V2Al in No. 139 / HSEsol / V/N: 14 Å3/atom